First-principles data

AlIn₂Ga₂Sb₅ [P1] by PBE+D3(BJ) (remark: doubtful: it includes the strain energy of another functional's geometry) -> alloy formation enthalpy from the C2 parent compounds In₃Ga₂Sb₅ and Al₃Ga₂Sb₅ 1.188 meV/atom